Within detailed balance with unit sticking on optB88-vdW//rev-vdW-DF2, Ni(dmap)2 adsorbed on Ni(111) (dmap: 1-dimethylamino-2-propoxide) (remark: the same calculation in rev-vdW-DF2 missed its lab check on binding energies) is found to have a log10 of the desorption rate constant in s⁻¹ (200 °C) of -8.7, a log10 of the desorption rate constant in s⁻¹ (300 °C) of -4.0 and a log10 of the desorption rate constant in s⁻¹ (400 °C) of -0.8.

Within detailed balance with unit sticking on RPBE//rev-vdW-DF2, MoOBr4 adsorbate on the silicon-terminated (112) face of tetragonal-phase MoSi2 (remark: the same calculation in rev-vdW-DF2 missed its lab check on binding energies; the surface itself rearranges; some starts fell apart, so it may be short-lived) is found to have a log10 of the desorption rate constant in s⁻¹ (200 °C) of -1.5, a log10 of the desorption rate constant in s⁻¹ (300 °C) of 1.8 and a log10 of the desorption rate constant in s⁻¹ (400 °C) of 4.1.

SiCl2F2 adsorbed on the Ni/Si-terminated NiSi(111) surface was studied in detailed balance with unit sticking on rev-vdW-DF2 (remark: this method missed its lab check on binding energies), where its log10 of the desorption rate constant in s⁻¹ (200 °C) equals 13.0, its log10 of the desorption rate constant in s⁻¹ (300 °C) equals 13.5 and its log10 of the desorption rate constant in s⁻¹ (400 °C) equals 13.7.

SiF4 on the Si-terminated (110) surface of Mo3Si was studied in detailed balance with unit sticking on rev-vdW-DF2 (remark: this method missed its lab check on binding energies), where its log10 of the desorption rate constant in s⁻¹ (200 °C) equals 13.1, its log10 of the desorption rate constant in s⁻¹ (300 °C) equals 13.2 and its log10 of the desorption rate constant in s⁻¹ (400 °C) equals 13.4.

Al(CH3)F2 on Mo(110) was studied in detailed balance with unit sticking on optB88-vdW//rev-vdW-DF2 (remark: the same calculation in rev-vdW-DF2 missed its lab check on binding energies; some starts fell apart, so it may be short-lived), where its log10 of the desorption rate constant in s⁻¹ (200 °C) equals -2.0, its log10 of the desorption rate constant in s⁻¹ (300 °C) equals 1.3 and its log10 of the desorption rate constant in s⁻¹ (400 °C) equals 3.5.

Within detailed balance with unit sticking on optB88-vdW//rev-vdW-DF2, SiF3N(CH3)2 on Si-terminated HfSi(210) (b < c < a setting) (remark: the same calculation in rev-vdW-DF2 missed its lab check on binding energies) is found to have a log10 of the desorption rate constant in s⁻¹ (200 °C) of 8.0, a log10 of the desorption rate constant in s⁻¹ (300 °C) of 9.7 and a log10 of the desorption rate constant in s⁻¹ (400 °C) of 10.9.

Within detailed balance with unit sticking on RPBE//rev-vdW-DF2, AlBr2I adsorbed on Al-terminated γ-TiAl(110) (remark: the same calculation in rev-vdW-DF2 missed its lab check on binding energies) is found to have a log10 of the desorption rate constant in s⁻¹ (200 °C) of 4.5, a log10 of the desorption rate constant in s⁻¹ (300 °C) of 6.7 and a log10 of the desorption rate constant in s⁻¹ (400 °C) of 8.2.

NiCl2 adsorbed on Si-terminated NiSi2(111) was studied in detailed balance with unit sticking on optB88-vdW//rev-vdW-DF2 (remark: the same calculation in rev-vdW-DF2 missed its lab check on binding energies), where its log10 of the desorption rate constant in s⁻¹ (200 °C) equals -16.7, its log10 of the desorption rate constant in s⁻¹ (300 °C) equals -11.0 and its log10 of the desorption rate constant in s⁻¹ (400 °C) equals -6.9.